DFT results

compound	system	theory	remark	result
dissociation of star-shaped C4* into CCC* and C* on Mo(321)	star-C4: three bare carbon atoms around a fourth	harmonic transition-state theory on rev-vdW-DF2	this method missed its lab check on barriers	log10 of the rate constant of the forward reaction in s⁻¹ at 200 °C 11.4; log10 of the rate constant of the forward reaction in s⁻¹ at 300 °C 11.8; log10 of the rate constant of the forward reaction in s⁻¹ at 400 °C 12.0; log10(k_rev/s⁻¹) at 300 °C, per site at unit coverages -0.3
reaction Ru(Me-amd)2* + H* → Ru(Me-amd)* + HMe-amd* on Ru(0001)	HMe-amd: N,N'-dimethylacetamidine, Me-amd: N,N'-dimethylacetamidinate	harmonic transition-state theory on optB88-vdW//rev-vdW-DF2	the same calculation in rev-vdW-DF2 missed its lab check on barriers; the path may rise further; a much lower path may exist; only an estimate, as no saddle converged	log10 of the site-normalized forward rate constant in s⁻¹ at unit coverages, 200 °C 0.1; log10 of the site-normalized forward rate constant in s⁻¹ at unit coverages, 300 °C 2.7; log10 of the site-normalized forward rate constant in s⁻¹ at unit coverages, 400 °C 4.5; log10(k_rev/s⁻¹) at 300 °C, per site at unit coverages 6.3
surface reaction C5H5* → cyclo[CCHCHCHCH]* + H* over Rh(111)	-	harmonic transition-state theory on rev-vdW-DF2	this method missed its lab check on barriers	log10 of the rate constant of the forward reaction in s⁻¹ at 200 °C 2.8; log10 of the rate constant of the forward reaction in s⁻¹ at 300 °C 4.7; log10 of the rate constant of the forward reaction in s⁻¹ at 400 °C 6.0; log10(k_rev/s⁻¹) at 300 °C, per site at unit coverages 9.4